DFT results

The Y$_{C}$ defect in 4H-SiC [P6$_{3}$mc, no. 186] (yttrium shifted off the quasicubic carbon position in the 4H phase, net charge +2, 1 unpaired electron, scattering by free carriers omitted, mean over crystal directions) was studied in r2SCAN + T-matrix and Boltzmann transport (remark: this method missed its lab check on dopants that give free carriers; the defect's scattering is probably a little low; leaves out scattering by the defect's spin or reorientation; rough, as it's largely extrapolated to long waves), where its k$_{L}$ (300 K, defect conc. 1e21 cm⁻³) equals 40.3 W/m·K.
Within PBEsol (partly with r2SCAN force constants) + T-matrix and Boltzmann transport, the As$_{O}$ defect in alpha-Ga$_{2}$O$_{3}$ [R$\bar{3}$c, no. 167] (-1 charge state, 1 × 10²⁰ defects per cm³, excluding scattering by free carriers, isotropic average) (remark: the same calculation in r2SCAN missed its lab check on dopants that give free carriers; the defect's scattering is probably a little low) is found to have a phonon thermal conductivity at 300 K with defect-induced force-constant changes but no mass difference of 10.8 W/m·K.
The Al$_{i}$ defect in beta-Si$_{3}$N$_{4}$ (+3 charge state, 1 × 10²⁰ defects per cm³, excluding scattering by free carriers, isotropic average) was studied in HSE06 (partly with r2SCAN force constants) + T-matrix and Boltzmann transport (remark: the same calculation in r2SCAN missed its lab check on dopants that give free carriers; the defect's scattering is probably a little low; this method makes the pure crystal's conductivity far too high), where its phonon thermal conductivity at 300 K including only the defect's force-constant perturbation and not its mass equals 128 W/m·K.
Within PBEsol (partly with r2SCAN force constants) + T-matrix and Boltzmann transport, Cl on O's site in wurtzite BeO [P63mc] (charge +1, no free-carrier scattering, 1e20 defects/cm³, averaged over directions) (remark: the same calculation in r2SCAN missed its lab check on dopants that give free carriers) is found to have a phonon thermal conductivity at 300 K with the defect's mass mismatch but unchanged force constants of 251 W/m·K.
Within PBEsol (partly with r2SCAN force constants) + T-matrix and Boltzmann transport, Li on Ga's site in zinc-blende GaAs [F-43m] (charge -2, no free-carrier scattering, 1e20 defects/cm³) (remark: the same calculation in r2SCAN missed its lab check on dopants that give free carriers; the defect's scattering is probably a little low; the change in the bonds probably reaches beyond the atoms calculated; from a small supercell, whose images affect the defect strongly) is found to have a phonon thermal conductivity at 300 K with defect-induced force-constant changes but no mass difference of 19.5 W/m·K.
Within r2SCAN + T-matrix and Boltzmann transport, the O$_{C}$ defect in C [Fd$\bar{3}$m, no. 227] (charge state +1, 1 unpaired electron, free-carrier scattering neglected) (remark: this method missed its lab check on dopants that give free carriers; leaves out scattering by the defect's spin or reorientation) is found to have a lattice thermal conductivity (LTC) with 1 × 10^17 defects/cm^3 at T = 300 K of 2330 W/m·K, a lattice thermal conductivity κ$_{L}$ (300 K, 1e18 defects/cm³) of 2240 W/m·K, a 300 K lattice thermal conductivity at a defect density of 1E19 cm-3 of 1740 W/m·K, a lattice thermal conductivity at 300 K for a defect concentration of 1 × 10²⁰ cm⁻³ of 860 W/m·K and a k$_{L}$ (300 K, defect conc. 1e21 cm⁻³) of 356 W/m·K.
H on Si's site in diamond cubic Si [Fd-3m] (charge +1, H relaxed off the site, like an interstitial beside a vacancy, no free-carrier scattering, 1e20 defects/cm³) was studied in r2SCAN + T-matrix and Boltzmann transport (remark: this method missed its lab check on dopants that give free carriers; rough, as an atom is too loosely held to be harmonic), where its phonon thermal conductivity at 300 K with the defect's mass mismatch but unchanged force constants equals 131 W/m·K and its phonon thermal conductivity at 300 K with defect-induced force-constant changes but no mass difference equals 47.4 W/m·K.
Within PBEsol (partly with r2SCAN force constants) + T-matrix and Boltzmann transport, the H$_{N}$ defect in AlN (q = -1, S = 1/2, H displaced into an interstitial-vacancy-like configuration, defect density 1e20 cm⁻³, without electron-phonon scattering) (remark: the same calculation in r2SCAN missed its lab check on dopants that give free carriers; the defect's scattering is probably a little low; leaves out scattering by the defect's spin or reorientation; the change in the bonds probably reaches beyond the atoms calculated; from a small supercell, whose images affect the defect strongly) is found to have a lattice thermal conductivity perpendicular to the c axis at 300 K of 104 W/m·K and a lattice thermal conductivity along the c axis at 300 K of 99.6 W/m·K.
Cl on N's site in BN [F-43m] (charge +2, no free-carrier scattering, 1e20 defects/cm³) was studied in PBEsol (partly with r2SCAN force constants) + T-matrix and Boltzmann transport (remark: the same calculation in r2SCAN missed its lab check on dopants that give free carriers; the defect's scattering is probably a little low; from a small supercell, whose images affect the defect strongly), where its k$_{L}$ (T = 300 K, boundary scattering length 20 nm) equals 56.8 W/m·K, its k$_{L}$ (T = 300 K, boundary scattering length 100 nm) equals 139 W/m·K and its k$_{L}$ (T = 300 K, boundary scattering length 1000 nm) equals 270 W/m·K.
Within r2SCAN + T-matrix and Boltzmann transport, W on Al's site in alpha-Al2O3 [R-3c] (charge +3, no free-carrier scattering, 1e20 defects/cm³) (remark: this method missed its lab check on dopants that give free carriers; the defect's scattering is probably a little low) is found to have a lattice thermal conductivity perpendicular to the c axis at 300 K of 23.2 W/m·K and a lattice thermal conductivity along the c axis at 300 K of 24.1 W/m·K.
Within r2SCAN + T-matrix and Boltzmann transport, the Sb$_{In}$ defect in ZnInGaO$_{4}$ [R3m, no. 160] (ordered host, defect charge +2, defect density 1E20/cm³, carrier scattering of phonons omitted, direction-averaged) (remark: this method missed its lab check on dopants that give free carriers; the defect's scattering is probably a little low; the real, disordered material conducts heat much less well) is found to have a phonon thermal conductivity at 300 K with defect-induced force-constant changes but no mass difference of 22.5 W/m·K.
Within r2SCAN + T-matrix and Boltzmann transport, the Mo$_{Ga}$ defect in GaN (+3 charge state, 1 × 10²⁰ defects per cm³, excluding scattering by free carriers, isotropic average) (remark: this method missed its lab check on dopants that give free carriers; the defect's scattering is probably a little low) is found to have a k$_{L}$ (T = 300 K, boundary scattering length 20 nm) of 14.9 W/m·K, a k$_{L}$ (T = 300 K, boundary scattering length 100 nm) of 31.4 W/m·K and a k$_{L}$ (T = 300 K, boundary scattering length 1000 nm) of 64.7 W/m·K.
Within r2SCAN + T-matrix and Boltzmann transport, interstitial Si in diamond-cubic Ge [Fd-3m] (neutral, 1e20 defects/cm³) (remark: this method missed its lab check) is found to have a k$_{L}$ (T = 300 K, boundary scattering length 20 nm) of 6.04 W/m·K, a k$_{L}$ (T = 300 K, boundary scattering length 100 nm) of 10.4 W/m·K and a k$_{L}$ (T = 300 K, boundary scattering length 1000 nm) of 15.9 W/m·K.